Calculated properties

| Compound | Case | Functional | Remark | Result |
|---|---|---|---|---|
| clean (110) facet of NiAl | ordered monolayer of the carboxylic acid C12H22O2 (R-COOH → RCOO* + ½ H2, R = undec-10-enyl) | rev-vdW-DF2 | this kind of calculation missed its lab check | surface density that minimises the energy per molecule, of the two values 3.46 and 4.33 4.33 molecules/nm² |
| thermal Ru ALD on Ru(0001) using sequential pulses of (ethylbenzene)(1,3-butadiene)Ru(0), O3 and H2 | doses: 10 Pa for 2 s then 100 Pa for 10 s then 100 Pa for 10 s, with 5 s purges, PhEt: ethylbenzene | a mean-field microkinetic model on rev-vdW-DF2 (worse than guessing on published processes) | this model missed its lab check; the precursor already loosens a ligand as it lands; the model has no sink for the precursor's carbon, so any that stays limits growth; rests on which adsorbates are assumed to crowd each other; the precursor may go on decomposing, so the real window may end far lower; the film may be impure; near this end, the lack of growth may be false, as a ligand can't leave in the model | lower limit of the ALD temperature window (scanned from 50 to 400 °C) 175 °C |